DFT results

[HSE06+SOC] tetragonal zircon VBiO4 [I4_1/amd], n-type conduction: absolute Seebeck coefficient S(T = 900 K) at doping level N = 1e+18 cm⁻³ = -770 μV K⁻¹, absolute Seebeck coefficient S(T = 900 K) at doping level N = 1e+19 cm⁻³ = -572 μV K⁻¹, absolute Seebeck coefficient S(T = 900 K) at doping level N = 1e+20 cm⁻³ = -374 μV K⁻¹, absolute Seebeck coefficient S(T = 900 K) at doping level N = 1e+21 cm⁻³ = -175 μV K⁻¹
[HSE06+SOC] AgAsS [Pnma], holes: absolute Seebeck coefficient S(T = 900 K) at doping level N = 1e+18 cm⁻³ = 24 μV K⁻¹, absolute Seebeck coefficient S(T = 900 K) at doping level N = 1e+19 cm⁻³ = 324 μV K⁻¹, absolute Seebeck coefficient S(T = 900 K) at doping level N = 1e+20 cm⁻³ = 191 μV K⁻¹, absolute Seebeck coefficient S(T = 900 K) at doping level N = 1e+21 cm⁻³ = 103 μV K⁻¹